compound	symmetry	case	method	remark	activation energy of diffusion with equilibrium vacancies [eV]	activation energy of diffusion at a fixed vacancy concentration [eV]
Ir	Fm$\bar{3}$m	antimony diffusion via vacancies, occupying the Ir lattice site, associated with a missing Ir atom	RPBE on r²SCAN geometries	the same calculation in r2SCAN missed its lab check on differences between solutes	3.40	1.92